Simulation summary

At the HISS level, a MgAl2GeO6(010) slab [C2/c] (t_film = 10.2 Å) shows an ionization potential (IP) of 7.67 eV. According to vdW-DF3-opt2, a SrPbSe2(110) slab [P4/mmm] (t_film = 18.4 Å) has an ionization potential (IP) of 4.52 eV. At the sX-LDA level, a sheet of PtS2 [P63mc] (1 layer) shows an ionization potential (IP) of 6.97 eV. At the DFT (PBEsol) level, the (010) surface of GaAl2AsSb2 [Cm] (4.2 Å film) shows an ionization potential (IP) of 5.18 eV. At the HISS level, a NaLiZnSe2(110) slab [C2/m] (t_film = 15.2 Å) shows an ionization potential (IP) of 6.04 eV. According to r2SCAN meta-GGA, a slab model of the (100) surface of Rb2NaMnF6 (thickness ~12 Å, H replacing the outermost F atoms) has an ionization potential (IP) of 4.25 eV. At the vdW-DF-C09 level, a hexagonal LiIO3(10-10) slab (t_film = 4.7 Å) shows an ionization potential (IP) of 6.18 eV. According to DFT (PBEsol), a Cs2TiF6(110) slab [Fm-3m] (t_film = 12.7 Å) has an ionization potential (IP) of 8.25 eV. According to DFT (PBEsol), a PbSnS2(010) slab [Pmmn] (t_film = 8.8 Å) has an ionization potential (IP) of 4.07 eV. At the HSE06 hybrid DFT level, a neutral sulfur vacancy in a sheet of ordered GaTe0.5S0.5 (simulation box of 32 atoms) shows an ionization potential (IP) of 5.66 eV. According to HSEsol, the (001) surface of Ba2Si3O8 [P21/c] (13.9 Å film) has an ionization potential (IP) of 4.44 eV. At the HSE06 hybrid DFT level, a Na4SnSe4(101) slab [P-421c] (t_film = 10.8 Å) shows an ionization potential (IP) of 5.30 eV.